Simulation summary

gas-phase reaction CoCp(CO)(CNMe) → CoCp(CNMe) + CO, CNMe: methyl isocyanide | ωB97M(2)//PBE0-D3(BJ) (remark: this method missed its lab check; far from the other functionals) | bond dissociation enthalpy at 298 K: 297.4 kJ/mol
2H-WS2 in P63/mmc, Re on W's site | r2SCAN+rVV10 (remark: this charge state isn't settled) | nearest-neighbour distance d_NN of Re (neighbour: S), charge 0: 2.37 angstrom | displacement of Re from the lattice site in charge state 0: 0.13 angstrom
Cl-Si(111) with one Si-Cl bond on each topmost Si atom, recoil ejection of SiCl from the surface, kick along the outward normal to the group SiCl as a whole, which has 3 Si-Si bonds to the surface and whose Si lies 2.06 Å below the highest atom, 1.15 nm² cell at 0 K, one trajectory after a recoil of 8.435 eV | r2SCAN molecular dynamics | restoring force on SiCl at 10.17 fs: 3.18 eV/Å | restoring force on SiCl at 21.46 fs: 4.51 eV/Å | restoring force on SiCl at 36.68 fs: 3.79 eV/Å | restoring force on SiCl at 53.64 fs: 1.86 eV/Å | restoring force on SiCl at 78.43 fs: 1.09 eV/Å | restoring force on SiCl at 106.38 fs: 0.56 eV/Å
aqueous conversion of [Pd(NH2OH)(OH)(H2O)2]⁺ (square planar, singlet, ligand bound by 1 amine N, protonated at O on N) to [Pd(NH2O)(H2O)2]⁺ (square planar, singlet, ligand bound by 1 O on N and 1 amine N), balanced by liquid water; ligand, in any protonation state: hydroxylamine | PBE0-D3(BJ)/SMD//B3LYP-D4 with no outer waters (remark: not checked against measurements) | ΔG° at 25 °C: 0.7 kJ/mol
reaction [Cu(H₂O)₄]⁺ + C₆H₁₂NO₄⁻ ⇌ [Cu(C₆H₁₂NO₄)(H₂O)] + 3 H₂O in aqueous solution, ligand, in any protonation state: bicinate | DLPNO-CCSD(T)/CBS//B3LYP-D4 plus ωB97M-V/SMD solvation with no outer waters (remark: the same calculation in ωB97M-V/SMD missed its lab check; the method's mean absolute error on like measurements is 9.5 log units) | log K for binding at 25 °C: 13.0
interstitial oxygen in amorphous indium gallium zinc oxide (In:Ga:Zn = 2:1:3), Fermi level at the conduction band minimum, against ½O2 | HSE06 (relaxed in HSE06) (remark: a learned potential made the glass; not checked against measurements, and a related check on crystals missed) | standard deviation of the formation energy over sites, charge state 0: 0.25 eV | standard deviation of the formation energy over sites, charge state -1: 0.33 eV | standard deviation of the formation energy over sites, charge state -2: 0.44 eV
the gas-phase reaction TaCl3(NMe2)2 → TaCl3(NMe2) + NMe2 | a collision-limit estimate on PBE0-D3(BJ) (remark: not checked against measurements) | upper limit of log10 k∞ (k∞ in s⁻¹) at 200 °C: -11.4 | upper limit of log10 k∞ (k∞ in s⁻¹) at 300 °C: -6.0 | upper limit of log10 k∞ (k∞ in s⁻¹) at 400 °C: -2.2
ZrCl in R3̄m | r2SCAN+rVV10//rev-vdW-DF2 (remark: not checked against measurements; its phonons are doubtful) | harmonic formation free energy at 200 °C relative to solid Zr and gaseous Cl₂ at 1 bar: -1.365 eV/atom | harmonic formation free energy at 300 °C relative to solid Zr and gaseous Cl₂ at 1 bar: -1.320 eV/atom | harmonic formation free energy at 400 °C relative to solid Zr and gaseous Cl₂ at 1 bar: -1.276 eV/atom
gaseous TaCl5(NMe3), name: pentachloro(trimethylamine)tantalum | r2SCAN-D4//ωB97X-D3(BJ) (remark: not checked against measurements) | vertical ionization energy: 9.78 eV | adiabatic IE to a weakly bound cationic complex of fragments: 8.07 eV | E(neutral) − E(anion) with both at the neutral equilibrium geometry: 1.77 eV | electron affinity E(optimized neutral) − E(optimized anion): 2.07 eV | anion VDE: 2.28 eV
bare, unpassivated (110) NiAl, C atom (bonded to O, and to Ni of the surface) of intact adsorbed CO, coverage 1.08 per nm² | RPBE ΔSCF on r2SCAN+rVV10 geometries (remark: not checked against measurements) | C 1s core-level shift (CLS) from C bound to O in gas-phase CO after conversion to the vacuum scale by adding the adsorbate-free surface's work function: -5.50 eV
hexagonal ZrRuAs, r2SCAN structure | r2SCAN + SOC + Boltzmann transport with a constant mean free path (remark: the same calculation in r2SCAN missed its lab check; so anisotropic that a polycrystal's value can lie far from the mean) | ordinary R_H at 295 K (H ∥ a, low-field limit, negative if electron-like): -1.14 ×10⁻¹⁰ m³/C | low-field ordinary Hall coefficient R_H at 295 K for B ∥ c: 22.1 ×10⁻¹⁰ m³/C | directionally averaged low-field Hall coefficient R_0 at T = 295 K: 6.61 ×10⁻¹⁰ m³/C
Σ21 (541)[-111] symmetric tilt grain boundary in CsCl-type IrAl | GGA-PBEsol (remark: not checked against measurements) | work of separation per unit area: 3.28 J/m2
t-ZrO₂ (112) slab in vacuum (P42/nmc, 8 cation layers), indexed on a 3.6 × 3.6 × 5.2 Å cell, 2×1 cell, bare | r2SCAN on r2SCAN+rVV10 geometries (remark: not checked against measurements) | ΔE_bulk of the parent phase relative to the m-phase (P21/c): 79.8 meV per cation
amorphous carbon-doped silicon oxide (SiCOH) with a methyl/Si molar ratio of unity (represented by Si₂₂C₂₂O₃₃H₆₆), reaction Si-CH3 + HCl → Si-Cl + CH4 of one molecule with one Si-CH3 bond, at one 1.85 Å bond picked for a low product, with the attacked Si bonded to 2 O and 2 C, and the leaving C to 3 H and 1 Si at angles of 110°, 111° and 112° to the bond | PBE0-D3(BJ) on r2SCAN+rVV10 geometries (remark: the same calculation in r2SCAN+rVV10 missed its lab check on reaction energies; the glass is a bond-switching model) | energy of reaction (referenced to the free gas and pristine glass, with the byproduct desorbed to the gas phase, negative when favorable): -1.19 eV
ε-Cu3Sn in Pmmn, r2SCAN structure, axes a < c < b | HSE06 + Boltzmann transport with a constant mean free path (remark: not checked against measurements) | transverse ordinary magnetoresistance Δρ/ρ_0 (three-axis mean, B × mean free path = 100 T·nm): 2.4 % | transverse ordinary magnetoresistance Δρ/ρ_0 (three-axis mean, B × mean free path = 1000 T·nm): 46 % | orbital magnetoresistance with field parallel to current (average of three axes, B times mean free path = 100 T nm): 1.1 % | orbital magnetoresistance with field parallel to current (average of three axes, B times mean free path = 1000 T nm): 22 %
amorphous Ga-Zn mixed oxide with a molar Ga-to-Zn ratio of 2:1, O atom (bonded to 1 Ga and 2 Zn at 1.82 to 1.93 Å), defect-free, quenched sample 1 | LAK on r2SCAN geometries (remark: such values missed their lab check; a learned potential made the glass) | ¹⁷O quadrupole coupling constant (C_Q): 4.57 MHz
H2O2 adsorbed on bare Cu(111), coverage 1.14 per nm², intact | RPBE (remark: the same calculation in r2SCAN+rVV10 missed its lab check; at best metastable, as a reacted form is lower in r2SCAN+rVV10) | adsorption energy, defined as E(adsorbate/surface) − E(surface) − E(free adsorbate): -0.04 eV
the gas-phase reaction [InCl2(SH)]2 → 2 InCl2(SH) | a collision-limit estimate on ωB97M(2)//PBE0-D3(BJ) (remark: not checked against measurements) | upper limit of log10 k∞ (k∞ in s⁻¹) at 200 °C: 4.3 | upper limit of log10 k∞ (k∞ in s⁻¹) at 300 °C: 7.1 | upper limit of log10 k∞ (k∞ in s⁻¹) at 400 °C: 9.0
Co in P6₃/mmc, freestanding (112̄0) thin film (t = 0.74 nm), 6 atomic layers | r2SCAN on rescaled PBEsol geometries | Fermi-level DOS per atom: 0.811 states/(eV atom)
polar orthorhombic (Pca21) Hf0.5Zr0.5O2, (111) film at -1% biaxial strain, one quasi-random Hf16Zr16O64 cell, single domain, axis 1 the long one and 3 along the polarization as counted from fluorite | r²SCAN (remark: not checked against measurements) | effective piezoelectric coefficient d33,f of a clamped film along the film normal: -2.79 pm/V
initially clean Al(111) after adsorption of 21.8 F atoms per nm², 0.83 nm² cell | r2SCAN+rVV10 (remark: a rebuilt layer, which a real surface needn't reach) | n_bb,broken per simulation cell: 40
amorphous InGaZnO4, Zn atom (bonded to 3 O and 1 H; to 4 O without the defect; 1.87 Å from the defect) at an O vacancy holding one H (charge -1; as H on metal; the missing O was bonded to 1 In, 1 Ga and 2 Zn; nearest metals Ga at 1.7 Å, Zn at 2.0 Å, Zn at 2.4 Å, In at 3.1 Å and Ga at 3.2 Å) | HSE06 on r2SCAN geometries (remark: such values missed their lab check; a learned potential made the glass; it may ionize in a larger cell; metals trap two of the electrons, and in HSE06 such forms are almost never as stable as charge +1; the sign means little, as η is near 1) | zinc-67 quadrupolar coupling C_Q: 8.4 MHz
monoclinic HfO₂(001) slab supported on non-crystalline SiO₂, O atom (bonded to 2 Si at 1.63 to 1.64 Å with an angle of 134°; 5.4 Å from the defect's centre; 3.6 Å into the amorphous SiO2 from the interface) at an O vacancy (charge 0; 0.5 Å into the monoclinic HfO2 from the interface) in a stack | r2SCAN ΔSCF on HSE06 geometries (remark: atoms' shifts narrowly missed their lab check; one small model of the interface) | ΔBE (O 1s, same atom, with defect minus without): -0.25 eV
atomic Cl adsorbed on Si-terminated NiSi2(111) precovered with 3.3 (EtCp) per nm², 1.54 nm² cell | rev-vdW-DF2 (remark: this method missed its lab check on clean surfaces; the layer rearranges into a lower form than its reference; the search may have missed a lower arrangement of the layer) | energy of adsorption (negative = exothermic): -3.21 eV
monoclinic P21/c ZrO₂ with 3.12% cation-site Ba doping and 1.56% of O sites vacant for charge compensation, clamped to the polar phase's (111) plane at +3% biaxial strain, in its own lowest orientation, one quasi-random Zr31BaO63 cell | LDA (remark: not checked against measurements) | shortest pseudocubic lattice parameter: 4.958 angstrom | intermediate edge length of the pseudocubic cell: 5.123 angstrom | longest pseudocubic axis: 5.329 angstrom
Ru(0001), with a quarter layer of O in hcp hollows (2×2), Si atom (bonded to 3 H and N; Si-N 1.78 Å) of intact adsorbed trisilylamine, coverage 0.99 per nm² | PBEsol ΔSCF on r2SCAN+rVV10 geometries (remark: its lab check passed, but had no case like this; at best metastable, as a reacted form is lower) | BE(Si 2p3/2) relative to the Fermi edge with single-line experimental calibration: 100.95 eV
S substituting for Si at the metastable form of the coincidence interface of Si-terminated NiSi2(111) with O-terminated α-quartz SiO2(0001), one solute atom per 0.88 nm², matched at 7:4 surface cells, rotated by 19.1°, SiO2 strained by 2.4% and 2.4% | GGA-PBEsol (remark: not checked against measurements; an idealized interface, with no sites tried inside the SiO2; the partner has distorted; the clean interface may be only metastable; the two sides sheared, so it depends on the coverage; the solute relaxes over 1 Å off that site) | lowest segregation energy, referenced to a substitutional site in bulk NiSi₂ (negative values favour segregation): -1.50 eV
HfO₂ in the tetragonal P42/nmc structure with La replacing 6.25% of the cations and F replacing 3.12% of the anions, stress-free, one quasi-random Hf30La2O62F2 cell | r²SCAN (remark: not checked against measurements; the tetragonal cell has distorted in this method) | theoretical E_g (counting any defect levels): 5.0 eV
In-Ga-Zn oxide (amorphous, 2:3:1 metal atomic ratio), Ga atom (bonded to 4 O; 3.31 Å from the defect) at interstitial H (charge -1; as H on metal; nearest metals Ga at 1.6 Å, In at 2.2 Å, Ga at 3.0 Å, Zn at 3.0 Å and Ga at 3.3 Å) | LAK on r2SCAN geometries (remark: such values missed their lab check; a learned potential made the glass; usually not the lowest form at this charge; includes a lasting rearrangement of the glass) | ⁷¹Ga quadrupolar coupling constant C_Q: 13.3 MHz
atomic krypton (one atom) on free-standing perfect graphene | rev-vdW-DF2 on r2SCAN+rVV10 geometries (remark: r2SCAN+rVV10 missed its lab check on the few such cases measured; bonds of the sheet break open; partly strain, at r2SCAN+rVV10's lattice constant) | E_TS − E_sheet − E_gas for permeation: 18.55 eV | permeation barrier height E(TS) − E(physisorbed): 18.67 eV
(111)-oriented TiN with O on every N site of the next growth layer and H attached to one of every three such O atoms, F atom (in HF, which has no bond to the surface; bonded to H; donating an H bond to O) of reacted ClF3 (split into Cl (on Ti), 2 × F (on Ti) and HF (with H from the slab, with no bond to the surface)), coverage 1.08 per nm² | r2SCAN ΔSCF on r2SCAN+rVV10 geometries (remark: its lab check passed, but had no case like this; an idealized termination; other products may be lower) | BE(F 1s) relative to the Fermi edge with single-line experimental calibration: 685.55 eV
nitrided SiO₂/Si(110), Si atom (bonded to 3 O at 1.54 to 1.55 Å; 0.0 Å from the defect's centre; 5.7 Å into the amorphous SiO2 from the interface) at a Si dangling bond (backed by three O) (charge +1; 5.7 Å into the amorphous SiO2 from the interface) in a stack | HSE06 (remark: one small model of the interface) | IAO partial charge on Si in the ground state: 1.92 e